Compound  System  Functional  Remark  Result
Ru-for-Co substitution at the coincidence-site-lattice interface of CoSi2(111) and 3C-SiC(111), both Si-terminated  one solute atom per 1.10 nm², matched at 9:13 surface cells, rotated by 13.9°, SiC strained by 1.5% and 1.5%  DFT (PBEsol)  the same calculation in r2SCAN missed its lab check; an idealized interface, with no sites tried inside the SiC; includes a transfer of charge that parted faces wouldn't have  Rice-Wang change in the work of separation per solute atom (negative if embrittling) (solute on the SiC fracture surface) 1.78 eV
rhombohedral perovskite AlLaO3  Sr_{La}–Hf_{Al} center, charge 0, atom: O with 1 Al at 1.85 Å, 1 Hf at 2.01 Å, 3 La at 2.53 to 2.99 Å and 1 Sr at 2.79 Å, 2.0 Å from the defect  r2SCAN meta-GGA  -  Bader charge of O (ground state) -1.46 e; change in the Bader charge of O (from the perfect crystal) 0.09 e